compound; symmetry; case; theory; remark; result
ordered Hf0.5Zr0.5O2; Pc; Sc-vacancy pair (Sc(Hf)–Vac(O)), on the O site with 2 Hf + 2 Zr neighbours at a mean 2.19 Å, net spin 1 μB at charge -2 and 0 μB at charge -3, in a metastable form at charge -3; DD-r2SCAN; "the pair isn't bound at some charges; such values missed their lab check"; E_opt (vertical), electron photoionization to the conduction band from charge -3 1.10 eV
alpha-quartz silica; P3221; C-vacancy pair (C(O)–Vac(O)), net spin 2 μB at charge 0 and 1 μB at charge -1; HISS; "the spin is unsure; such barriers missed their lab check, and real ones can be far lower"; electron capture barrier from Marcus theory (initial charge state 0) 1.30 eV
zirconium disilicide; Cmcm; off-center H on the Si site, the 4c Si site whose nearest neighbor is Si at 2.60 Å; r²SCAN; another form may be the real one; point-defect relaxation volume from a 216-site supercell calculation -0.7 Å³
RuO4 adsorbed on Si(100)-(2×1), with one F on each dimer atom; -; coverage 0.85 per nm², intact; r2SCAN+rVV10; at best metastable, as a reacted form is lower in r2SCAN+rVV10; "shortest nonbonded distance from Ru of the adsorbed species to F of the substrate surface 2.96 Å; largest-magnitude change in Ru-O bond length on adsorption (signed) 0.025 Å"
Ga-site vacancy close to the Al2O3/In0.5Ga0.5As(001) interface (As-terminated substrate); -; 8.3 Å into the In0.5Ga0.5As from interface 1, the upper As-terminated (001) face of In0.5Ga0.5As against Al2O3, at a site bonded to 4 As, Fermi level at the VBM of In0.5Ga0.5As, against α-Ga; HSE06; "one site in one model; not converged with the cell's size; a hybrid's energy for a metal is a doubtful reference; not checked against measurements"; E_form(q = -2) 4.32 eV
Si–Si oxidation by ClO⁻(aq) in silicon modeled as the SiF3-SiH3 cluster; -; 3 further explicit waters, etchant at 1 mol/L, an alternative to the lowest path found, multistep oxidation; DLPNO-CCSD(T)/CBS//B3LYP-D4 plus ωB97M-V/SMD solvation; "this method missed its lab check; rough, as a constrained structure stands in for a saddle; only the oxidant's O transfer was searched, and its Cl transfer may be much faster"; ΔG‡ at 25 °C (maximum rise in G from the reactants or any prior minimum) 73.7 kJ/mol
aqueous [Pd(C3H2O4)2]²⁻; -; "square planar, singlet, ligand bound by 4 carboxyl O; ligand, in any protonation state: malonate"; ωB97M-V/SMD//B3LYP-D4 with no outer waters; -; "HOMO energy -9.581 eV; E_LUMO (possibly a diffuse state) 0.475 eV; solvation energy ΔE_solv in implicit solvent -701.2 kJ/mol; dipole moment in the center-of-mass frame 5.25 D"
In2O3 in the amorphous phase; -; "In atom (bonded to 6 O; 3.48 Å from the defect) at an O vacancy holding two H (charge 0; as two H on metals; the missing O was bonded to 4 In; nearest metals In at 2.1 Å, In at 2.2 Å, In at 2.4 Å, In at 2.9 Å and In at 3.9 Å)"; r²SCAN; "not checked against measurements; a learned potential made the glass; with the core hole its sign may differ"; "initial-state ΔBE(In 1s) vs. the In mean in the defect-free film -0.41 eV; initial-state In 1s core-level binding energy shift relative to the same atom in the defect-free structure 0.08 eV"